When Nb₂Cr₃B₄ in P2₁/c is calculated with r2SCAN meta-GGA, the permittivity at 633 nm (ε1) is 1.9 and the permittivity at 633 nm (ε2) is 20. We ran r2SCAN meta-GGA on MgGa₅ in P-62m and found that its permittivity at 633 nm (ε1) is -56 and its permittivity at 633 nm (ε2) is 16. We ran r2SCAN meta-GGA on CaAl in Pbcm and found that its permittivity at 633 nm (ε1) is -6.0 and its permittivity at 633 nm (ε2) is 17. When Y₂Ag₇ in Cmcm is calculated with r2SCAN meta-GGA, the permittivity at 633 nm (ε1) is -9.3 and the permittivity at 633 nm (ε2) is 13. We ran r2SCAN meta-GGA on BaTl2 in P63/mmc and found that its permittivity at 633 nm (ε1) is -12 and its permittivity at 633 nm (ε2) is 24. We ran r2SCAN meta-GGA on ordered RhIn₀.₅Ga₀.₅ in P4/mmm and found that its permittivity at 633 nm (ε1) is 1.0 and its permittivity at 633 nm (ε2) is 14. When Pd₂PtZn in P4/mmm is calculated with r2SCAN meta-GGA, the permittivity at 633 nm (ε1) is -10 and the permittivity at 633 nm (ε2) is 21. We ran r2SCAN meta-GGA on Mg₂RhGa₃ in P6₃/mmc and found that its permittivity at 633 nm (ε1) is -1.1 and its permittivity at 633 nm (ε2) is 29. We ran r2SCAN meta-GGA on Hf₃NbZn₂ in P4/mmm and found that its permittivity at 633 nm (ε1) is 4.1 and its permittivity at 633 nm (ε2) is 19. We ran r2SCAN meta-GGA on TaAl4 in I4/m and found that its permittivity at 633 nm (ε1) is 19 and its permittivity at 633 nm (ε2) is 31. We ran r2SCAN meta-GGA on La3ZrPd12 in P4/mmm and found that its permittivity at 633 nm (ε1) is 26 and its permittivity at 633 nm (ε2) is 22. When SrPt₅As₂ in Immm is calculated with r2SCAN meta-GGA, the permittivity at 633 nm (ε1) is 0.73 and the permittivity at 633 nm (ε2) is 16. When Ca₂MgPd₂ in P4/mbm is calculated with r2SCAN meta-GGA, the permittivity at 633 nm (ε1) is -9.2 and the permittivity at 633 nm (ε2) is 9.3. We ran r2SCAN meta-GGA on ScMg8Pt6 in R-3 and found that its permittivity at 633 nm (ε1) is -4.2 and its permittivity at 633 nm (ε2) is 13. We ran r2SCAN meta-GGA on Sc₅Ni₄Cu in P4/mmm and found that its permittivity at 633 nm (ε1) is -1.1 and its permittivity at 633 nm (ε2) is 6.0. We ran r2SCAN meta-GGA on TiFeRuIr in F-43m and found that its permittivity at 633 nm (ε1) is 11 and its permittivity at 633 nm (ε2) is 30. We ran r2SCAN meta-GGA on NbW3Be8 in P3m1 and found that its permittivity at 633 nm (ε1) is 2.6 and its permittivity at 633 nm (ε2) is 28. We ran r2SCAN meta-GGA on FeZn2 in Cmcm and found that its permittivity at 633 nm (ε1) is -4.3 and its permittivity at 633 nm (ε2) is 19. When MgHf₄InC₂ in P-6m2 is calculated with r2SCAN meta-GGA, the permittivity at 633 nm (ε1) is 2.9 and the permittivity at 633 nm (ε2) is 14. We ran r2SCAN meta-GGA on BaAg₄Zn₄ in I4/m and found that its permittivity at 633 nm (ε1) is -15 and its permittivity at 633 nm (ε2) is 13. We ran r2SCAN meta-GGA on RuRh₄Pt₅ in P4/mmm and found that its permittivity at 633 nm (ε1) is -28 and its permittivity at 633 nm (ε2) is 27. We ran r2SCAN meta-GGA on Ca₂Ni₃CuSb₄ in P-4m2 and found that its permittivity at 633 nm (ε1) is -0.49 and its permittivity at 633 nm (ε2) is 7.2. When BaRhAs in P2₁3 is calculated with r²SCAN+rVV10, the permittivity at 633 nm (ε1) is 6.5 and the permittivity at 633 nm (ε2) is 20. We ran r²SCAN+rVV10 on Y6MgSe8 in Fm-3m and found that its permittivity at 633 nm (ε1) is -0.23 and its permittivity at 633 nm (ε2) is 2.0. We ran r2SCAN meta-GGA on Ca₄Ge₅Si₂ in P2/m and found that its permittivity at 633 nm (ε1) is 0.27 and its permittivity at 633 nm (ε2) is 19. We ran r2SCAN meta-GGA on ordered Mg₀.₅Zn₀.₅Au in I-4m2 and found that its permittivity at 633 nm (ε1) is -19 and its permittivity at 633 nm (ε2) is 19. We ran r2SCAN meta-GGA on Ca₅Ga₄ in C2/m and found that its permittivity at 633 nm (ε1) is -4.9 and its permittivity at 633 nm (ε2) is 16. We ran r2SCAN meta-GGA on Sc₃Pt₂Ga in P4/mmm and found that its permittivity at 633 nm (ε1) is -4.7 and its permittivity at 633 nm (ε2) is 13. We ran r2SCAN meta-GGA on Ba₂PtAu₃ in Pmm2 and found that its permittivity at 633 nm (ε1) is 3.7 and its permittivity at 633 nm (ε2) is 11. We ran r2SCAN meta-GGA on Ti8NiRh3 in P4/mmm and found that its permittivity at 633 nm (ε1) is 4.1 and its permittivity at 633 nm (ε2) is 33. When MgHfP₂ in R-3m is calculated with r2SCAN meta-GGA, the permittivity at 633 nm (ε1) is 2.8 and the permittivity at 633 nm (ε2) is 27. When Rb₂Cu₂AuBr₆ in C2/m is calculated with r²SCAN+rVV10, the permittivity at 633 nm (ε1) is 3.5 and the permittivity at 633 nm (ε2) is 1.3.